Simulation summary

Sc-Ta co-doped m-Hf$_{0.5}$Zr$_{0.5}$O$_{2}$ (P21/c), 6.25 cat% Sc and 6.25 cat% Ta, fully relaxed, single Hf$_{14}$Zr$_{14}$Sc$_{2}$Ta$_{2}$O$_{64}$ SQS
functional: LDA
remark: not checked against measurements
mean optical permittivity: 5.20

monoclinic (P21/c) ZrO2 with Pr on 6.25% of the cation sites and compensating vacancies on 1.56% of the O sites, stress-free, one quasi-random Zr30Pr2O63 cell
functional: HSE06
remark: not checked against measurements
mean optical permittivity: 4.47

t-Hf$_{0.5}$Zr$_{0.5}$O$_{2}$:Sr (P42/nmc) with 3.12% Sr on the cation sublattice and 1.56% charge-compensating V_O on the O sublattice, Zr$_{16}$Hf$_{15}$SrO$_{63}$ SQS supercell, one configuration, matched to the polar phase's (111) plane at 0% biaxial strain, own lowest-energy orientation
functional: LDA
remark: not checked against measurements
mean optical permittivity: 5.34

monoclinic P21/c phase of Hf$_{0.5}$Zr$_{0.5}$O$_{2}$ with 12.5% substitutional P on the cation sublattice, compensated by vacancies on 3.12% of the same sublattice, fully relaxed, single Zr$_{14}$Hf$_{13}$P$_{4}$O$_{64}$ SQS
functional: r2SCAN
remark: not checked against measurements
mean optical permittivity: 4.44

V,N-codoped monoclinic HfO$_{2}$ (P21/c) with V on 6.25% of cation sites and N on 3.12% of anion sites, fully relaxed, single Hf$_{30}$V$_{2}$O$_{62}$N$_{2}$ SQS
functional: r2SCAN+rVV10
remark: not checked against measurements
mean optical permittivity: 4.79

nickel-doped ZrO$_{2}$, monoclinic P21/c polymorph, 6.25% cation-site substitution, 3.12% of O sites vacant as compensation, fully relaxed, single Zr$_{30}$Ni$_{2}$O$_{62}$ SQS
functional: r2SCAN+rVV10
remark: not checked against measurements
mean optical permittivity: 4.83

ytterbium-doped ZrO$_{2}$, monoclinic P21/c polymorph, 6.25% cation-site substitution, 1.56% of O sites vacant as compensation, fully relaxed, single Zr$_{30}$Yb$_{2}$O$_{63}$ SQS
functional: HSE06
remark: not checked against measurements
mean optical permittivity: 4.44

vacancy-compensated B-doped Pca2₁ Hf$_{0.5}$Zr$_{0.5}$O$_{2}$, B on 6.25% of cation sites and vacancies on 1.56% of O sites, fully relaxed, single Hf$_{15}$Zr$_{15}$B$_{2}$O$_{63}$ SQS
functional: r2SCAN+rVV10
remark: not checked against measurements
mean optical permittivity: 4.73

monoclinic (P21/c) HfO2 with Ni on 3.12% of the cation sites and compensating vacancies on 1.56% of the O sites, stress-free, one quasi-random Hf31NiO63 cell
functional: HSE06
remark: not checked against measurements
mean optical permittivity: 4.24

Gd,F-codoped monoclinic ZrO$_{2}$ (P21/c) with Gd on 12.5% of cation sites and F on 6.25% of anion sites, fully relaxed, single Zr$_{28}$Gd$_{4}$O$_{60}$F$_{4}$ SQS
functional: r2SCAN+rVV10
remark: not checked against measurements
mean optical permittivity: 4.66

tetragonal (P42/nmc) Hf0.5Zr0.5O2 with La on 3.12% of the cation sites, Sc on 3.12% of the cation sites and compensating vacancies on 1.56% of the O sites, stress-free, one quasi-random Hf15Zr15LaScO63 cell
functional: HSE06
remark: not checked against measurements; the tetragonal cell is distorted, and is tetragonal only on average
mean optical permittivity: 4.51

tetragonal (P42/nmc) ZrO2 with In on 3.12% of the cation sites and Ta on 3.12% of the cation sites, stress-free, one quasi-random Zr30InTaO64 cell
functional: LDA
remark: not checked against measurements
mean optical permittivity: 5.59